First-principles data

Task: estimate the r²SCAN result for an isolated Co impurity in C11b CuZr2 (remark: it replaces Cu; with a chemical potential of -0.38 eV for the replaced atom).
Answer: solution enthalpy referenced to the pure solute element -0.53 eV

Task: estimate the r²SCAN result for a dilute Nb solute in Ta3GaC2 (P63/mmc) (remark: it replaces Ta; with a chemical potential of -0.95 eV for the replaced atom).
Answer: solution enthalpy referenced to the pure solute element -1.06 eV

Q: What does r²SCAN give for an isolated Cu impurity in hexagonal NiTi5Sb3 (P63/mcm) (remark: it replaces Ni; with a chemical potential of -0.71 eV for the replaced atom)?
A: The solution enthalpy referenced to the pure solute element is -0.43 eV.

Task: estimate the r²SCAN result for an isolated Mn impurity in L12 scandium trialuminide (remark: it replaces Sc; with a chemical potential of -1.92 eV for the replaced atom).
Answer: solution enthalpy referenced to the pure solute element -0.21 eV

Task: estimate the r²SCAN result for an isolated Pd impurity in orthorhombic tricobalt boride (Co3B) (Pnma) (remark: it replaces Co; with a chemical potential of 0.0 eV for the replaced atom).
Answer: solution enthalpy referenced to the pure solute element 0.36 eV

Q: What does r²SCAN give for an isolated As impurity in alpha-aluminium (remark: it replaces Al)?
A: The solution enthalpy referenced to the pure solute element is 0.65 eV, the solution energy at the solubility limit is 1.90 eV, the ΔV on adding the solute is 2.9 Å³ per solute atom and the strongest solute–vacancy binding energy among neighboring sites is 0.24 eV.

Q: What does r²SCAN give for an isolated P impurity in orthorhombic nickel digermanide (NiGe2) (Cmce) (remark: it replaces Ge; with a chemical potential of 0.0 eV for the replaced atom)?
A: The solution enthalpy referenced to the pure solute element is 0.12 eV.

Task: estimate the r²SCAN result for an isolated Mn impurity in tetragonal Pt5Co4 (I4/mmm) (remark: it replaces Co; with a chemical potential of -0.1 eV for the replaced atom).
Answer: solution enthalpy referenced to the pure solute element -1.08 eV

Q: What does r²SCAN give for an isolated As impurity in tetragonal Mg2BaGe2 (I4/mmm) (remark: it replaces Ge; with a chemical potential of -0.59 eV for the replaced atom)?
A: The solution enthalpy referenced to the pure solute element is -1.46 eV.

Q: What does r²SCAN give for an isolated Ag impurity in orthorhombic NiCrSi (Pnma) (remark: it replaces Cr; with a chemical potential of -0.33 eV for the replaced atom)?
A: The solution enthalpy referenced to the pure solute element is 0.89 eV.

Q: What does r²SCAN give for a dilute S solute in Ti5MoN6 (C2/m) (remark: it replaces N; with a chemical potential of -1.09 eV for the replaced atom)?
A: The solution enthalpy referenced to the pure solute element is 1.46 eV.

Q: What does r²SCAN give for an isolated Ga impurity in orthorhombic VNbP (Pnma) (remark: it replaces P; with a chemical potential of -2.75 eV for the replaced atom)?
A: The solution enthalpy referenced to the pure solute element is -1.10 eV.

Task: estimate the r²SCAN result for an isolated Nb impurity in tetragonal pentatungsten trisilicide (remark: it replaces W; with a chemical potential of 0.0 eV for the replaced atom).
Answer: solution enthalpy referenced to the pure solute element -1.07 eV

Task: estimate the r²SCAN result for an isolated Nb impurity in hexagonal AlTi2N (P63/mmc) (remark: it replaces Ti; with a chemical potential of -0.88 eV for the replaced atom).
Answer: solution enthalpy referenced to the pure solute element -0.03 eV

Q: What does r²SCAN give for a dilute V solute in NbCoAs (Pnma) (remark: it replaces Nb; with a chemical potential of -1.17 eV for the replaced atom)?
A: The solution enthalpy referenced to the pure solute element is -0.77 eV.

Task: estimate the r²SCAN result for an isolated S impurity in tetragonal Fe9LaSi4 (I4/mcm) (remark: it replaces Si; with a chemical potential of -0.76 eV for the replaced atom).
Answer: solution enthalpy referenced to the pure solute element -0.44 eV